Within r2SCAN meta-GGA, a missing Zn atom in zinc-blende ZnS (M_tot = 1 μ_B at q = -1, M_tot = 0 μ_B at q = -2) (remark: one charge is never the lowest (negative U); less sure for a partly filled level; from an extrapolated curve; such barriers missed their lab check, and real ones can be far lower) is found to have a hole capture barrier Eb (classical, CCD, initial charge state q = -2) of 0.44 eV.
A Pd atom occupying an In lattice site in InP (indium(III) phosphide) (M_tot = 2 μ_B at q = -1, M_tot = 1 μ_B at q = -2) was studied in HSE06 hybrid DFT (remark: the spin is unsure; from an extrapolated curve; such barriers missed their lab check, and real ones can be far lower), where its hole capture barrier Eb (classical, CCD, initial charge state q = -2) equals 1.57 eV.
Within r2SCAN meta-GGA, the complex formed by a Mg atom occupying an Al lattice site and a missing Al atom in AlN (aluminum nitride) (M_tot = 2 μ_B at q = 0, M_tot = 3 μ_B at q = -1) (remark: the spin is unsure; may be a broken-symmetry spin state; such barriers missed their lab check, and real ones can be far lower) is found to have a hole capture barrier Eb (classical, CCD, initial charge state q = -1) of 0.13 eV and a Marcus barrier for hole capture in charge state -1 of 0.12 eV.
Interstitial H next to interstitial O in 4H-SiC (P63mc) (net spin 1 μB at charge 0 and 0 μB at charge -1, in a metastable form at charge 0) was studied in DD-r2SCAN (remark: one charge is never the lowest (negative U); such barriers missed their lab check, and real ones can be far lower), where its classical electron-capture energy barrier from the crossing of the configuration-coordinate curves, initial charge 0 equals 1.07 eV, its Eb (Marcus), electron capture, q = 0 equals 1.80 eV and its Marcus barrier for hole capture in charge state -1 equals 0.02 eV.
The complex formed by a Ca atom occupying a Ga lattice site and a missing O atom in monoclinic gallium(III) oxide (Ga site with 6 O neighbours at a mean 2.00 Å and O site with 3 Ga neighbours at a mean 1.87 Å, magnetic moment 1 μ_B at q = 0 and 0 μ_B at q = -1, metastable configuration at q = 0) was studied in r2SCAN meta-GGA (remark: one charge is never the lowest (negative U); such barriers missed their lab check, and real ones can be far lower), where its classical electron-capture energy barrier from the crossing of the configuration-coordinate curves, initial charge 0 equals 0.01 eV and its Eb (Marcus), electron capture, q = 0 equals 0.03 eV.
Tc on Zr's site in monoclinic ZrO2 (P21/c) (net spin 2 μB at charge -1 and 1 μB at charge -2) was studied in HISS (remark: the spin is unsure; such barriers missed their lab check, and real ones can be far lower), where its classical electron-capture energy barrier from the crossing of the configuration-coordinate curves, initial charge -1 equals 0.01 eV and its Eb (Marcus), electron capture, q = -1 equals 0.01 eV.
Zr on Mg's site in MgO (Fm-3m) (net spin 0 μB at charge +2 and 1 μB at charge +1) was studied in r2SCAN meta-GGA (remark: the carrier changes its orbital on the way; from an extrapolated curve; such barriers missed their lab check, and real ones can be far lower), where its classical electron-capture energy barrier from the crossing of the configuration-coordinate curves, initial charge +2 equals 0.01 eV.
Within HISS, the complex formed by a Ge atom occupying a Ga lattice site and a Mn atom occupying a Ga lattice site in GaN (gallium(III) nitride) (M_tot = 3 μ_B at q = +2, M_tot = 4 μ_B at q = +1) (remark: the pair isn't bound at some charges; such barriers missed their lab check, and real ones can be far lower) is found to have a hole capture barrier Eb (classical, CCD, initial charge state q = +1) of 0.01 eV and a Marcus barrier for hole capture in charge state +1 of 0.02 eV.
Within HSE06 hybrid DFT, the complex formed by S on a lattice site and an interstitial F atom in Si (silicon) (M_tot = 0 μ_B at q = +1, M_tot = 1 μ_B at q = 0) (remark: it has rearranged away from the named sites; depends on the cell's size; from an extrapolated curve; such barriers missed their lab check, and real ones can be far lower) is found to have a classical electron-capture energy barrier from the crossing of the configuration-coordinate curves, initial charge +1 of 0.03 eV.
Within r2SCAN meta-GGA, an interstitial Pt atom in α-aluminum oxide (R-3c) (M_tot = 0 μ_B at q = +4, M_tot = 1 μ_B at q = +3) (remark: the same atoms are lower as another defect; an unsure charge correction; such barriers missed their lab check, and real ones can be far lower) is found to have a hole capture barrier Eb (classical, CCD, initial charge state q = +3) of 0.01 eV and a Marcus barrier for hole capture in charge state +3 of 0.01 eV.
Within r2SCAN meta-GGA, a Sb atom occupying a La lattice site in hexagonal lanthana (P-3m1) (total magnetic moment 1 μB for q = -1 and 0 μB for q = -2, metastable configuration at q = -2) (remark: one charge is never the lowest (negative U); the host also self-traps holes; such barriers missed their lab check, and real ones can be far lower) is found to have a hole capture barrier Eb (classical, CCD, initial charge state q = -2) of 1.40 eV and a Marcus barrier for hole capture in charge state -2 of 0.80 eV.
The complex formed by a P atom occupying a Si lattice site and a missing Si atom in zinc-blende Si0.5Ge0.5 (ordered alloy, total magnetic moment 1 μB for q = -2 and 0 μB for q = -3) was studied in r2SCAN meta-GGA (remark: the same atoms are lower as another defect; one charge would lose its carrier to a band; from an extrapolated curve; such barriers missed their lab check, and real ones can be far lower), where its classical electron-capture energy barrier from the crossing of the configuration-coordinate curves, initial charge -2 equals 0.10 eV.